Calculated properties

crystal; case; functional; remark; domain wall formation energy (< 0 when stripe domains are lower in energy) [meV/Å]; ratio of the peak polar displacement between domain walls to that of the monodomain layer
uncharged 180° DW in SnS-type SnGeTe2 monolayer (top sublayer Ge/Te, bottom sublayer Sn/Te); two domain walls in 6 unit cells, started at a row with the metal on top; LDA; "not checked against measurements; the wall may be at a saddle, and functionals differ widely"; 14.97; 0.46